First-principles data

## hexagonal Ba4Nb2O9 [P6_3/m]
r2SCAN results
Raman shift Δν̃ of the most intense peak: 55 cm^-1
strongest Raman peak area as % of total spectral area: 18
Raman efficiency dS/dΩ of the most intense line: 130 ×10⁻⁹ per cm per sr
Raman efficiency summed over all modes: 700 ×10⁻⁹ per cm per sr
⟨ε∞⟩: 3.76

## rhombohedral CaZrO3 [R3c]
r2SCAN results
Raman shift Δν̃ of the most intense peak: 504 cm^-1
strongest Raman peak area as % of total spectral area: 16
Raman efficiency dS/dΩ of the most intense line: 69 ×10⁻⁹ per cm per sr
Raman efficiency summed over all modes: 430 ×10⁻⁹ per cm per sr
⟨ε∞⟩: 4.14